Calculations on Li2CuSbSe4 (I-42m) with r2SCAN+rVV10 yield an atomic volume of 23.6 Å3/atom.
Calculations on BiAlO3 (Pmc21, no. 26) with DFT-r2SCAN yield a self-trapping energy of the hole polaron of 0.15 eV and a self-trapped hole (STH) level above Ev of 1.25 eV.
Calculations on (H3O)HgF3 (R3c, no. 161) with G0W0 from r2SCAN yield a calculated G0W0 band gap of 5.03 eV.
With DFT-HSE06, we obtain for RbCaAs (P4/nmm, no. 129) a calculated band gap Eg of 2.11 eV.
With DFT-r2SCAN, we obtain for AgAu6Sc7O14 (P63/m, no. 176) an atomic volume of 13.8 Å3/atom.
Calculations on Sc2RhAu2 (I4/mmm) with DFT-r2SCAN yield an atomic volume of 17.7 Å3/atom.
Calculations on the CdIn4As4Se(11-20) surface (R3m, no. 160) with r2SCAN+rVV10 yield a surface energy per unit area of 0.65 J m⁻².
Calculations on Ni2MoO6 (P42/mnm, no. 136) with r2SCAN+U yield an atomic volume of 10.0 Å3/atom.